optB88-vdW//r2SCAN+rVV10 run on bare copper(111), butanoic acid adsorbed, cell footprint 0.88 nm² (remark: not checked against measurements) finished: energy change on adsorption of the intact molecule (negative if bound) = -0.69 eV
HSE06 on r2SCAN geometries run on amorphous In-Ga-Zn-O (In:Ga:Zn = 3:1:2), O atom (bonded to 2 In and 1 Ga; 2.92 Å from the defect) at an O vacancy holding one H (charge -1; as H on metal; the missing O was bonded to 3 In and 1 Zn; nearest metals In at 1.7 Å, In at 2.1 Å, In at 2.5 Å, In at 2.7 Å and Zn at 3.7 Å) (remark: such values missed their lab check; a learned potential made the glass; it may ionize in a larger cell; metals trap two of the electrons, and in HSE06 such forms are almost never as stable as charge +1) finished: ¹⁷O quadrupole coupling constant (C_Q) = 5.44 MHz
r2SCAN+rVV10//rev-vdW-DF2 run on Co/Si-terminated CoSi(100) with adsorbed SiHF (remark: the same calculation in rev-vdW-DF2 missed its lab check; the slab's lower magnetic state isn't used) finished: energy of formation from HF(g), SiH4(g) and H2(g) = -2.26 eV
ωB97X-D3(BJ) run on gaseous CH3CHF⁻, singlet, anion of: 1-fluoroethyl radical finished: bond distance d(C–F) = 1.502 Å, separation between the carbon atoms = 1.523 Å, length of the shortest C-H bond = 1.098 Å, longest C–H bond length = 1.114 Å
rev-vdW-DF2//r2SCAN+rVV10 run on amorphous SiO2 film surface with an areal OH density of 4.1/nm², reaction MoOF4 → MoOF3* + F* (opening one of the surface's Si-O bonds), cell footprint 1.45 nm² (remark: r2SCAN+rVV10 missed its lab check on barriers; one patch of a glass that a learned potential made; the slab has a lower form) finished: reaction barrier from the adsorbed state = 0.80 eV, transition-state level, with the zero of energy at the separated reactants = -0.06 eV
LAK on r2SCAN geometries run on low-density amorphous structure of InGaZnO4 at 5.24 grams per cubic centimetre, O atom (bonded to 2 In and 2 Zn; 3.44 Å from the defect) at an O vacancy (charge +2; the missing O was bonded to 2 In and 1 Zn; nearest metals In at 2.0 Å, In at 2.1 Å, Zn at 2.3 Å, Ga at 3.1 Å and Zn at 3.2 Å) (remark: such values missed their lab check; a learned potential made the glass; includes a lasting rearrangement of the glass; the sign means little, as η is near 1) finished: ¹⁷O quadrupole coupling constant (C_Q) = -3.63 MHz
PBEsol ΔSCF on r2SCAN+rVV10 geometries run on Ru(0001) fully covered with fcc-site H, Ti atom (in C8H25N4Ti, which has no bond to the surface; bonded to 4 N) of reacted Ti(NMe2)4 (turned into C8H25N4Ti (with H from the slab, with no bond to the surface)), surface concentration Γ = 0.99 nm⁻² (remark: not checked against measurements; other products may be lower; a charge-transfer final state, so the main line may lie higher; less sure for a transition metal in a compound) finished: core-level Ti 2p3/2 binding-energy shift (relative to Ti bonded to 4 N in gaseous Ti(NMe2)4, after adding the adsorbate-free surface's work function) = 0.18 eV
ωB97X-D3(BJ) run on gaseous Fe(C4H6)⁺, quartet, cation of: (butadiene)iron finished: charge on the Fe atom from Hirshfeld population analysis (HPA) = 0.60 e, Hirshfeld charge on the butadiene ligand = 0.40 e, Hirshfeld atomic spin population of iron = 3.01, Hirshfeld spin population on the butadiene ligand = -0.01
scalar-relativistic PBE0 run on isolated system of one neutral fluorine atom and one neutral lutetium atom, unrestricted formalism, lowest electronic state obtained (remark: unlike r2SCAN's) finished: twice the total spin projection (2S_z) at 0.45 Å = 2, twice the total spin projection (2S_z) at 0.5 Å = 2, twice the total spin projection (2S_z) at 0.6 Å = 2, twice the total spin projection (2S_z) at 0.7 Å = 2
r2SCAN+rVV10//rev-vdW-DF2 run on TaN(10-11) surface reaction CH2NCH* → CH2NC* + H* (ε phase, N-terminated slab) (remark: the same calculation in rev-vdW-DF2 missed its lab check; the barrier may be too low, as DFT didn't follow the whole path) finished: activation energy (Ea) relative to the adsorbed reactant state = 1.34 eV
PBE0-D3(BJ) run on gas-phase reaction AlH2(OEt) → AlH2 + OEt (remark: not checked against measurements) finished: bond dissociation enthalpy at 298 K = 452.6 kJ mol⁻¹, entropy change of the reaction at 298 K and 1 bar = 164 J/(mol K)
r2SCAN ΔSCF on r2SCAN+rVV10 geometries run on bare NiSi(010), in the setting Pnma, whose b is the shortest axis, N atom (in NH2; bonded to 2 H, and to Si of the surface; donating an H bond to N; one of 2 alike) of reacted N2H4 (split into 2 × NH2 (on Si)), coverage 0.89 per nm² (remark: its lab check passed, but had no case like this; the thin slab distorts; the surface is metastable, as it has a lower form; other products may be lower) finished: N 1s binding energy (referenced to the Fermi level, calibrated to one measured line) = 397.70 eV
rev-vdW-DF2 run on the sublimation Mo4F20(s) → Mo4F20(g), molecular crystal, space group C2/m, 1 formula unit per primitive cell (remark: this method missed its lab check on differences between like compounds) finished: ΔE_ZPE (gas minus crystal) = -3.2 kJ mol⁻¹
PBEsol ΔSCF on r2SCAN+rVV10 geometries run on clean (111) surface of rhodium, surface Rh atom (bonded to 9 Rh, and to N of the adsorbate; 0.2 Å above the adsorbate-free surface's top heavy atom) beside intact adsorbed NF3, surface concentration Γ = 1.01 nm⁻² (remark: its lab check passed, but had no case like this; at best metastable, as a reacted form is lower) finished: Rh 3d5/2 binding energy (referenced to the Fermi level, calibrated to one measured line) = 307.25 eV, binding energy offset of the rhodium 3d5/2 photoemission peak from the substrate's own peak = 0.03 eV
PBE0-D3(BJ)//ωB97X-D3(BJ) run on gaseous MoOI2⁻, doublet, anion of: diiodooxomolybdenum finished: change in electronic energy from doublet to quartet = 0.05 eV
RPBE run on Mo2N (I41/amd) (remark: not checked against measurements; the lattice has imaginary phonons at 295 K in one or more functionals) finished: Fermi surface area (both spin channels included) = 38.3 Å⁻², average carrier speed at the Fermi level = 4.24 ×10⁵ m/s, Fermi-level DOS per atom = 0.788 states/(eV atom)